Task: estimate the DFT-r2SCAN result for indium(III) arsenate (space group #63).
Answer: highest polar longitudinal frequency 940 cm-1

Task: estimate the r²SCAN and r²SCAN+rVV10 result for AuAlSe₂ (space group #72).
Answer: highest polar longitudinal frequency 382 cm-1

Task: estimate the r²SCAN and HSE06 result for Gd3InO6 (space group Cmc21).
Answer: highest polar longitudinal frequency 646 cm-1

Task: estimate the r²SCAN+U and HSE06 result for NiSn(PO₄)₂ (space group #11).
Answer: highest polar longitudinal frequency 1285 cm-1

Q: What does r²SCAN and r²SCAN+rVV10 give for γ-Sr₂GeSe₄?
A: The highest polar longitudinal frequency is 293 cm-1.

Q: What does r²SCAN and r²SCAN+rVV10 give for C₁₄H₈Ag₂N₈ (space group #2)?
A: The highest polar longitudinal frequency is 3216 cm-1.

Q: What does r²SCAN+rVV10 and HSE06 give for KCeSiS₄ (space group #4)?
A: The highest polar longitudinal frequency is 593 cm-1.

Q: What does DFT-r2SCAN give for lithium cadmium borate (space group #2)?
A: The highest polar longitudinal frequency is 1380 cm-1.

Q: What does DFT-r2SCAN give for Bi2TeO6 (space group P21/c)?
A: The highest polar longitudinal frequency is 702 cm-1.

Q: What does DFT-r2SCAN give for Cs₂K₂TeO₅ (space group #136)?
A: The highest polar longitudinal frequency is 712 cm-1.

Task: estimate the DFT-r2SCAN result for potassium hexafluoroplatinate(IV) (space group #164).
Answer: highest polar longitudinal frequency 614 cm-1

Task: estimate the DFT-r2SCAN result for ordered MgSn₀.₅Si₀.₅P₂ (space group #82).
Answer: highest polar longitudinal frequency 488 cm-1